Simulation summary

[r2SCAN meta-GGA] Ca2AuSiI (space group R3m), wavelength: 633, thickness: 10: C* = 9, solar absorptance of a flat surface = 67 %, luminous transmittance in daylight (10 nm film) = 51 %, width of the hyperbolic energy window = 0.00 eV, reflectance difference between polarizations at 633 nm = 1 points
[r2SCAN meta-GGA] PdMgCa (space group P-62m), wavelength: 633, thickness: 10: C* = 15, solar absorptance of a flat surface = 28 %, luminous transmittance in daylight (10 nm film) = 46 %, width of the hyperbolic energy window = 0.00 eV, reflectance difference between polarizations at 633 nm = 12 points
[DFT (PBEsol)] HgMg4Ca (space group Cmmm), wavelength: 300, thickness: 10: C* = 1, solar absorptance of a flat surface = 17 %, luminous transmittance in daylight (10 nm film) = 31 %, width of the hyperbolic energy window = 0.00 eV, reflectance difference between polarizations at 300 nm = 12 points
[DFT (PBEsol)] TaTiNaS4 (space group P2/m), wavelength: 633, thickness: 10: C* = 24, solar absorptance of a flat surface = 61 %, luminous transmittance in daylight (10 nm film) = 72 %, width of the hyperbolic energy window = 0.47 eV, reflectance difference between polarizations at 633 nm = 24 points, mean absorption cross section per unit volume of a small sphere in water at wavelengths from 400 to 700 nm = 20.4 μm² per μm³
[DFT (PBEsol)] CdMgCa (space group Imma), wavelength: 300, thickness: 10: C* = 20, solar absorptance of a flat surface = 23 %, visible light transmittance of a 10 nm thick film = 50 %, width of the hyperbolic energy window = 0.00 eV
[DFT (PBEsol)] Bi2BaSb (space group P4/mmm), wavelength: 633, thickness: 10: C* = 6, solar absorptance of a flat surface = 25 %, luminous transmittance in daylight (10 nm film) = 29 %, width of the hyperbolic energy window = 0.00 eV, reflectance difference between polarizations at 633 nm = 5 points
[r2SCAN meta-GGA] NbNi2Ir (space group Pmmn), wavelength: 633, thickness: 10: C* = 3, solar absorptance of a flat surface = 38 %, visible light transmittance of a 10 nm thick film = 11 %, width of the hyperbolic energy window = 0.00 eV
[r²SCAN+rVV10] RuScP (space group P-62m), wavelength: 633, thickness: 10: C* = 0.00, solar absorptance of a flat surface = 48 %, luminous transmittance in daylight (10 nm film) = 23 %, width of the hyperbolic energy window = 1.15 eV, reflectance difference between polarizations at 633 nm = 18 points
[r2SCAN meta-GGA] Ti2WAl (space group Fm-3m), wavelength: 633, thickness: 10: C* = 3, solar absorptance of a flat surface = 42 %, visible light transmittance of a 10 nm thick film = 19 %, width of the hyperbolic energy window = 0.00 eV
[r2SCAN meta-GGA] Nb2NaS4 (space group P2/m), wavelength: 633, thickness: 10: C* = 32, solar absorptance of a flat surface = 54 %, visible light transmittance of a 10 nm thick film = 81 %, width of the hyperbolic energy window = 1.15 eV
[DFT (PBEsol)] In2Cd2Ba (space group I4/mmm), wavelength: 300, thickness: 10: C* = 6, solar absorptance of a flat surface = 36 %, luminous transmittance in daylight (10 nm film) = 25 %, width of the hyperbolic energy window = 0.00 eV, reflectance difference between polarizations at 300 nm = 6 points
[DFT (PBEsol)] SrSb2Te (space group P4/mmm), wavelength: 532, thickness: 10: C* = 7, solar absorptance of a flat surface = 22 %, luminous transmittance in daylight (10 nm film) = 29 %, width of the hyperbolic energy window = 0.00 eV, reflectance difference between polarizations at 532 nm = 6 points
[DFT (PBEsol)] TlHgPd2 (space group Fm-3m), wavelength: 633, thickness: 10: C* = 2, solar absorptance of a flat surface = 35 %, visible light transmittance of a 10 nm thick film = 37 %, width of the hyperbolic energy window = 0.00 eV
[r²SCAN+rVV10] Cd2Lu (space group P6/mmm), wavelength: 550, thickness: 10: C* = 11, solar absorptance of a flat surface = 37 %, luminous transmittance in daylight (10 nm film) = 42 %, width of the hyperbolic energy window = 0.00 eV, reflectance difference between polarizations at 550 nm = 31 points
[DFT (PBEsol)] Nb2PbCCl2 (space group P-3m1), wavelength: 633, thickness: 10: C* = 5, solar absorptance of a flat surface = 39 %, visible light transmittance of a 10 nm thick film = 41 %, width of the hyperbolic energy window = 0.95 eV
[DFT (PBE)] MgAuIn (space group F-43m), wavelength: 633, thickness: 10: C* = 24, solar absorptance of a flat surface = 24 %, visible light transmittance of a 10 nm thick film = 50 %, width of the hyperbolic energy window = 0.00 eV